First-principles data

BiSbTe3 (P2/m, monoclinic) was studied in PBE+D3(BJ), where its mixing enthalpy with respect to R-3m Bi2Te3 and R-3m Sb2Te3 equals 2.504 meV/atom.